Calculated properties

hydrolytic scission of the Si–N linkage of Si(OSiH$_3$)(NH$_2$)$_2$-NHSiH$_3$, a molecular model of silicon oxynitride, facilitated by NH$_3$ in aqueous medium, associative pathway, 3 additional explicit waters, etchant concentration 1 mol/L
functional: ωB97M-V/C-PCM//B3LYP-D4
remark: this method missed its lab check
ΔG for forming the fourth intermediate, an adduct, from the isolated reactants at 25 °C: 49.5 kJ/mol
Gibbs free energy of the fifth intermediate (adduct) relative to the separated reactants at 25 °C: 36.5 kJ/mol
Gibbs energy ΔG of transition state 6 (silicon–nitrogen bond cleavage) at 25 °C referenced to the reactants at infinite separation: 37.4 kJ/mol
product-complex free energy at 25 °C, referenced to the free reactants: -17.7 kJ/mol